| formula | space group | system | functional | result |
|---|---|---|---|---|
| Pb2AsI | R3m | - | vdW-DF3-opt1 | density of electronic states g(E) within roughly 0.2 eV on either side of the Fermi level 0.058 states/eV per atom |
| Co2NiSi3P6 | C2 | +2.4% biaxial strain in the (010) plane | HSE06 | strain energy 8.980 meV atom⁻¹; mean in-plane stress σ∥ (positive = tensile) 3.716 GPa |
| Pd8Zn | I4/mmm | - | r2SCAN | softest optical mode frequency at q = 0 (negative if unstable) 112.4 1/cm |
| Si3GeO8 | P1 | - | PBEsol | volume 16.2 A^3/atom |